Calculated properties

* ZrAl2SrO6 (space group I-42m): LDA hole mass (harmonic mean over directions) 0.981 m_e